Simulation summary

When MoO2Cl2 adsorbed on a full inhibitor layer of 1,2-ethanedithiol (bound by ethanedithiol + NH2* → C2H5S2* + NH3; 3.4 per nm²) on a-Si3N4 with 4.3 NH2/nm² and 4.3 NH/nm² (slab cell with a surface area of 1.16 nm²) is calculated with transition-state theory on ωB97M-V//r²SCAN+rVV10 (remark: not checked against measurements; one patch of a glass that a learned potential made; the reference layer relaxed to a lower form; the slab has a lower form; with estimated vibrations), the activation energy for molecular desorption from the Arrhenius equation at 400 °C is 0.68 eV, the log10 of the rate coefficient for molecular desorption in s⁻¹ at 250 °C is 11.2 and the log10 of the rate coefficient for molecular desorption in s⁻¹ at 400 °C is 12.7.